First-principles data

* CH₃C(CH₃)NCCH₃ adspecies on the Al termination of CuAl₂(001) (theta phase): r2SCAN+rVV10//rev-vdW-DF2 (remark: the same calculation in rev-vdW-DF2 missed its lab check) formation energy taking CH₄(g), NH₃(g) and H₂(g) as reference states 4.25 eV
* a-WO₃ surface (4.1 OH nm⁻²) representing the native oxide of tungsten, acetylacetone (enol) adsorbed, 1.46 nm² surface unit cell: transition-state theory on r2SCAN+rVV10 (remark: not checked against measurements; one patch of a glass that a learned potential made) Arrhenius desorption activation energy of the intact molecule at 250 °C 0.98 eV, log10(ν_des / s⁻¹) for desorption of the intact molecule at 250 °C 18.7, log10 of the rate coefficient for molecular desorption in s⁻¹ at 150 °C 7.0, log10 of the rate coefficient for molecular desorption in s⁻¹ at 250 °C 9.2, log10 of the rate coefficient for molecular desorption in s⁻¹ at 350 °C 10.7, log10 of the rate coefficient for molecular desorption in s⁻¹ at 450 °C 11.8
* bare NiSi (010) substrate (Pnma axes, b < a, c), Cl atom (bonded to Mo, and to Si of the surface; one of 2 alike) of intact adsorbed MoCl5, adsorption density 0.89 nm⁻²: RPBE ΔSCF on r2SCAN+rVV10 geometries (remark: its lab check passed, but had no case like this; the thin slab distorts; the surface is metastable, as it has a lower form; partly dissociated, with a bond stretched by over 18%; at best metastable, as a reacted form is lower) binding energy of the Cl 2p3/2 photoemission line (zero at the Fermi level, calibrated using one measured line) 199.03 eV
* BH₂N(C(CH₃)(NCH₃))(CH₃) surface species on ruthenium (10-11): detailed balance with unit sticking on r2SCAN+rVV10//rev-vdW-DF2 (remark: the same calculation in rev-vdW-DF2 missed its lab check on binding energies) log10(k_d/s⁻¹) for desorption at 200 °C -25.9, log10(k_d/s⁻¹) for desorption at 300 °C -17.8, log10(k_d/s⁻¹) for desorption at 400 °C -12.1
* bare Mo(110), reaction HfCl4 → HfCl3* + Cl* at a full inhibitor layer of ethanol (bound by EtOH → C2H5O* + ½ H2; 5.9 per nm²), less one molecule per cell,, 1.54 nm² cell, gas at 10 Pa: transition-state theory on optB88-vdW//r2SCAN+rVV10 (remark: not checked against measurements; from a constrained structure, not a true saddle; its electronic state is in doubt; the inhibitors move aside, over an unknown barrier; the reference layer relaxed to a lower form; the top may be a constrained point on the way into the layer; with estimated vibrations) base-10 logarithm of the unimolecular rate constant from the adsorbed state in s⁻¹ at 250 °C 6.5
* TiN (100), bare, reaction Ru(PhEt)(Et-chd) → Ru(PhEt)* + Et-chd* (Ru(PhEt)(Et-chd) = (1-ethyl-1,4-cyclohexadiene)(ethylbenzene)ruthenium) at a full inhibitor layer of butanethiol (bound by BuSH → C4H9S* + ½ H2; 5.6 per nm²), less one molecule per cell,, in-plane cell area 1.78 nm², pressure of the gas 10 Pa: transition-state theory on optB88-vdW//r2SCAN+rVV10 (remark: not checked against measurements; a structure isn't fully relaxed; from a constrained structure, not a true saddle; the final products' energy is unknown; the reference layer relaxed to a lower form; with estimated vibrations) log₁₀ of the net reaction rate per surface site (s⁻¹) at 150 °C, side reactions ignored -48.2, log₁₀ of the net reaction rate per surface site (s⁻¹) at 250 °C, side reactions ignored -39.2, log₁₀ of the net reaction rate per surface site (s⁻¹) at 350 °C, side reactions ignored -33.1
* gas-phase reaction GaBr3 + HF → GaFBr2 + HBr: ωB97M-V//PBE0-D3(BJ) enthalpy change of the reaction at 298 K 39.8 kJ/mol, Gibbs free energy of reaction at 298 K and 1 bar 35 kJ/mol, Gibbs free energy of reaction at 500 K and 1 bar 32 kJ/mol, Gibbs free energy of reaction at 700 K and 1 bar 28 kJ/mol
* reaction Ru(CH₃)Cl₃* + H* → RuCl₃* + CH₄* on Al-terminated RuAl(100): harmonic transition-state theory on rev-vdW-DF2 (remark: this method missed its lab check on barriers; a bond is so stretched that an adsorbate may be little more than its pieces) log10 of the backward rate constant in site⁻¹ s⁻¹ at 300 °C and unit coverages 5.8